DFT results

With HSE06 ΔSCF on r2SCAN+rVV10 geometries, we obtain for a C atom (in C6H15O3Si; bonded to 3 H and C; one of 3 alike) of reacted Si(OEt)4 (split into C6H15O3Si (on O) and C2H5O (on Si)) on dried amorphous SiO2, with strained, exposed Si and 1.4 free OH per nm² (coverage 0.69 per nm²) (remark: not checked against measurements; one small patch, and a learned potential made the glass; the surface is metastable, as it has a lower form; other products may be lower) a core-level C 1s binding-energy shift (relative to C bonded to 3 H and C in gaseous Si(OEt)4) of 0.24 eV.